We ran MS-B86bl on the (110) surface of MgPtPdGe (space group F-43m) (4.4 Å film) (remark: doubtful: it includes the strain energy of another functional's geometry) and found that its γ$_{surf}$ is 0.80 J/m^2.
When the (10$\bar{1}$0) surface plane of CaSn$_2$Te$_3$ (space group P$\bar{3}$m1) (film 15.4 angstroms in thickness) is calculated with HSE06, the γ$_{surf}$ is 0.34 J/m^2.
We ran MACE-MPA-0 (machine-learned potential) on the (100) surface of Ti2Au3 (space group P4/nmm) (6.7 Å film) and found that its γ$_{surf}$ is 1.52 J/m^2.
We ran r2SCAN on the (101) surface plane of AlAuS$_2$ (space group P4$_2$/m) (film 12.5 angstroms in thickness) and found that its γ$_{surf}$ is 0.40 J/m^2.